First-principles data

At the r²SCAN level, NaLuPd6O8 (space group Pm-3) shows an imaginary part of the dielectric constant due to interband transitions at 3 eV of 9.6 and an imaginary part of the dielectric constant due to interband transitions at 5 eV of 3.6. At the r²SCAN level, ScCu5Zn2 (space group P4/mmm) shows a Bader partial charge averaged over Sc sites of 1.54 e, a Bader partial charge averaged over Cu sites of -0.30 e and a Bader partial charge averaged over Zn sites of -0.02 e. At the r²SCAN+rVV10 level, GeP2S6 (space group R3) shows a Bader partial charge averaged over Ge sites of 1.37 e, a Bader partial charge averaged over P sites of 1.24 e and a Bader partial charge averaged over S sites of -0.64 e. According to HSE, Tl3MnIn3Br8 (space group R-3m) has a computed E_g (direct) of 2.36 eV and a computed SOC-corrected band gap of 2.23 eV. At the r²SCAN+U level, Fe2TiO4 (iron orthotitanate) (space group P2_1) shows an E_hull of 45 meV/atom and a calculated density of 4.95 g/cm3. In the lab, Fe2TiO4 (ulvöspinel, Fd-3m) shows a density of 4.78 g/cm³ (specific gravity of mineral). According to r²SCAN, Ba2Pt4Ga3Si (space group P-4m2) (remark: elastically unstable) has a calculated density of 10.4 g/cm3. According to r²SCAN+U+rVV10, Cs2HgMoCl6 (space group R-3m) has a Mo–Cl nearest-neighbor distance of 2.47 Å, a Hg–Cl nearest-neighbor distance of 2.81 Å and a Cs–Cl nearest-neighbor distance of 3.68 Å. At the r²SCAN level, Nb14VGa (space group P4/mmm) shows a Nb 4d partial density of states at the Fermi level per eV per Nb atom of 1.15, a V 3d partial density of states at the Fermi level per eV per V atom of 1.10, a Ga 4s partial density of states at the Fermi level per eV per Ga atom of 0.13 and a Ga 4p partial density of states at the Fermi level per eV per Ga atom of 0.40. According to r²SCAN, Ni7Si2Sb (space group I4/mmm) has a 5p-projected electron count per Sb site in the occupied bands of 3.6 and a Sb 5p-band center vs. E_F (occupied states) of -5.25 eV. At the r²SCAN+rVV10 level, BaAu3Sb (space group Cmcm) shows a ΔH_f of -0.6 eV per atom. At the r²SCAN level, ZrCrB2 (space group Amm2) (remark: metallic, and in good metals electrons carry most of the heat) shows a Pugh's ratio B/G of 1.38, a longitudinal wave velocity of 8.27 km s⁻¹, a shear-wave speed c_s of 5.02 km s⁻¹, a mean acoustic wave velocity of 5.54 km s⁻¹, a θ_Debye of 746 K and a minimum lattice thermal conductivity of 2.1 W/(m·K). According to r²SCAN+rVV10, TlAgNpSe3 (space group Cmcm) has an energy offset ΔE to the next same-spin valence band of 0.02 eV. According to r²SCAN, K2HfWO6 (space group Fm-3m) has an electron effective mass for density of states calculations of 3.6 mₑ, an electron effective density of states (Nc) at 300 K of 1.7e+20 per cm³, an energy separation between the two lowest conduction bands of 0.00 eV, a hole mass of 2.2 mₑ, a valence band DOS mass of 8.0 mₑ and an effective density of states for holes at T = 300 K of 5.7e+20 per cm³. At the r²SCAN+rVV10 level, CsPaH2Br8 (space group P-1) shows a 5p-projected electron count per Cs site in the occupied bands of 6.0, a VBM-referenced center of mass of the occupied Cs 5p partial DOS of -6.51 eV, a 6d-projected electron count per Pa site in the occupied bands of 2.6, a 5f-projected electron count per Pa site in the occupied bands of 1.6, a VBM-referenced center of mass of the occupied Pa 5f partial DOS of -0.94 eV and a 1s-projected electron count per H site in the occupied bands of 0.5. At the r²SCAN+U level, KFeHBP2O9 (space group P-1) shows a Bader partial charge averaged over K sites of 0.89 e, a Bader partial charge averaged over Fe sites of 2.07 e, a Bader partial charge averaged over H sites of 0.62 e, a Bader partial charge averaged over B sites of 2.46 e, a Bader partial charge averaged over P sites of 3.90 e and a Bader partial charge averaged over O sites of -1.54 e. According to r²SCAN, ScHf2Al6 (space group P6/mmm) has a λ_dip (reflectance) of 550 nm and a reflectivity at the dip of 47 %. At the r²SCAN level, AgIn2 (space group I4_1/amd) shows an ε_1 at 633 nm of -30 and an imaginary part of the dielectric constant at a wavelength of 633 nm of 19. At the HSE level, TlAgFe2Br8 (space group C2/m) shows a magnitude of the largest Fe magnetic moment within atomic spheres of 3.91 Bohr magnetons and a magnitude of the largest Br magnetic moment within atomic spheres of 0.14 Bohr magnetons. At the r²SCAN+rVV10 level, C6H16Cu2N2O12 (space group P-1) shows a N-site V_zz of 4.69 ×10²¹ V/m², a (V_xx − V_yy)/V_zz at the N site of 0.19, a magnitude of the N quadrupole coupling constant of 2.32 MHz, a highest zero-field quadrupole resonance frequency of the N nuclei of 1.85 MHz, a Cu-site V_zz of -13.1 ×10²¹ V/m² and a (V_xx − V_yy)/V_zz at the Cu site of 0.18. According to r²SCAN, CoZnGa4 (space group Ibam) has a N(E_F) of 0.23 per eV per atom. According to r²SCAN, Sc2PtSe (space group Cmcm) has a Se-site V_zz of 2.75 ×10²¹ V/m² and a (V_xx − V_yy)/V_zz at the Se site of 0.11. According to r²SCAN, Sc5Ru2 (space group C2/c) has a free-carrier plasma energy without interband screening of 1.85 eV, a smallest principal value of unscreened ħω_p of 1.53 eV, a position of the lowest plasmon resonance of 11.80 eV, a solar-weighted absorptance of an optically thick sample of 44 %, a daylight transmission at 10 nm thickness of 21 % and an energy width ΔE of the hyperbolic window of 0.00 eV. According to r²SCAN, Ba2AgAu (space group P2_1/m) has a compression modulus of 28 GPa. According to r²SCAN, Ta5NbRu6 (space group Immm) has a Ta 5d partial density of states at the Fermi level per eV per Ta atom of 0.51, a Nb 4d partial density of states at the Fermi level per eV per Nb atom of 0.88 and a Ru 4d partial density of states at the Fermi level per eV per Ru atom of 0.50.